DFT results

When orthorhombic ordered Ga0.5Al0.5P0.5As0.5 (Pmm2) ((100) in-plane biaxial strain of +1.5%) is calculated with HSE, the calculated band gap is 1.79 eV.
We ran PBEsol+D3 on Cd8SeS3Te4 (Pm) and found that its calculated band gap is 0.00 eV.
We ran HISS on Y2IrPd3 (R-3m) (at 8 GPa) and found that its calculated band gap is 0.00 eV.
We ran CAM-B3LYP on rhombohedral KLiTlSb (R3m) and found that its calculated band gap is 2.62 eV.
When ZrS5 (Cmcm) is calculated with MVS, the calculated band gap is 0.00 eV.
We ran HSE on monoclinic NaLiMgZrSe4 (P2/m) (-1.5% [100] uniaxial strain) and found that its calculated band gap is 1.27 eV.
When monoclinic NpCuS2 (P21/c) is calculated with PBE0-1/3, the calculated band gap is 2.28 eV.
When C14H10 (P21) is calculated with r2SCAN+D3(BJ), the calculated band gap is 2.99 eV.